Calculated properties

r²SCAN predicts that rhombohedral W3N2 (R-3m, rhombohedral) has a density of states within about 0.2 eV of the Fermi level of 0.464 states/eV per atom. optPBE-vdW gives cubic MgHfCuZn (F-43m, cubic) a density of states within about 0.2 eV of the Fermi level of 0.416 states/eV per atom, a mean Fermi velocity of 6.131 10⁵ m/s, a shear modulus (Hill average) of 47.92 GPa, a Young's modulus (Hill average) of 123.1 GPa, an elastic constant C11 of 133.3 GPa and an elastic constant C12 of 75.88 GPa. AM05 gives tetragonal Au2Pd (I4/mmm, tetragonal) a density of states within about 0.2 eV of the Fermi level of 0.297 states/eV per atom and a mean Fermi velocity of 9.197 10⁵ m/s. LDA predicts that hexagonal SnSeTe (P63mc, hexagonal) (at the lattice parameters of TiSeTe) has a density of states within about 0.2 eV of the Fermi level of 0.625 states/eV per atom. r²SCAN predicts that orthorhombic HfTiCN (Pmma, orthorhombic) has a density of states within about 0.2 eV of the Fermi level of 0.418 states/eV per atom. MS2 predicts that cubic Zn7P (Fm-3m, cubic) has a density of states within about 0.2 eV of the Fermi level of 0.301 states/eV per atom. r²SCAN gives orthorhombic Ni4GaAlSn2 (Pmmm, orthorhombic) a density of states within about 0.2 eV of the Fermi level of 0.289 states/eV per atom, a shear modulus (Hill average) of 44.11 GPa, a Young's modulus (Hill average) of 120.4 GPa, a Poisson's ratio (Hill average) of 0.364, a longitudinal speed of sound in a polycrystal of 4.891 km/s and a transverse speed of sound in a polycrystal of 2.260 km/s. optB88-vdW gives cubic CaAu2In (Fm-3m, cubic) a density of states within about 0.2 eV of the Fermi level of 0.383 states/eV per atom and a mean Fermi velocity of 9.619 10⁵ m/s. r²SCAN gives trigonal Pd2AuAgSn (P3m1, trigonal) a density of states within about 0.2 eV of the Fermi level of 0.420 states/eV per atom, a Drude plasma energy (mean over directions) of 6.288 eV, a Drude plasma energy (in the basal plane) of 6.732 eV, a Drude plasma energy (along c) of 5.289 eV, a resistivity times mean free path, ρλ (mean over directions) of 11.12 10⁻¹⁶ Ω m² and a resistivity times mean free path, ρλ (in the basal plane) of 9.968 10⁻¹⁶ Ω m². OFR2 predicts that orthorhombic RuWCN (Pmn21, orthorhombic) has a density of states within about 0.2 eV of the Fermi level of 0.429 states/eV per atom. LDA predicts that InSn (P21/m) has a density of states within about 0.2 eV of the Fermi level of 0.463 states/eV per atom and a mean Fermi velocity of 11.18 10⁵ m/s. r²SCAN+rVV10 gives hexagonal Ti3Rh2CoAl3 (P-62m, hexagonal) a density of states within about 0.2 eV of the Fermi level of 0.490 states/eV per atom, a spin polarisation near the Fermi level of 11.92 % and a largest spin moment on one atom of 0.755 μB.